According to r²SCAN, a Ga atom (neighbours O at 1.83, 1.85 and 1.86 Å; H at 1.60 Å; nearest metal Zn at 3.12 Å; 1.6 Å from the defect) at an O vacancy holding one H (charge +1; as H on metal; the missing O was bonded to 2 In, 1 Ga and 1 Zn; nearest metals Zn at 2.1 Å, Ga at 2.2 Å, In at 2.6 Å, In at 2.7 Å and Ga at 3.3 Å) in amorphous InGaZnO4 of low density (4.75 g/cm³) (remark: not checked against measurements; a learned potential made the glass; without the cell's charged background, about 0.2 eV higher per unit of positive charge; with the core hole its sign may differ) has an initial-state Ga 1s binding-energy shift (relative to its element's mean in the defect-free film) of 0.15 eV and an initial-state Ga 1s binding-energy shift (relative to the same atom without the defect) of 0.08 eV.